First-principles data

Crystal  Case  Method  gap from the lowest to the next electron configuration found with the atoms 1.6 Å apart [eV]  gap from the lowest to the next electron configuration found with the atoms 1.8 Å apart [eV]  gap from the lowest to the next electron configuration found with the atoms 2 Å apart [eV]  gap from the lowest to the next electron configuration found with the atoms 2.2 Å apart [eV]
isolated neutral Cu–Y atom pair  lowest-energy electronic state found  scalar-relativistic r2SCAN  0.21  0.11  0.04  0.14